ThTe2 (P4/nmm) / r2SCAN+rVV10 / D_calc: 8.35 g cm⁻³ / E_hull (compound itself excluded from the hull): 118 meV atom⁻¹ / cohesive energy: 5.09 eV per atom
K2Ba3Nb2Re2O13 (No. 63) / r2SCAN meta-GGA / D_calc: 6.88 g cm⁻³ / E_hull (compound itself excluded from the hull): 46 meV atom⁻¹ / cohesive energy: 5.90 eV per atom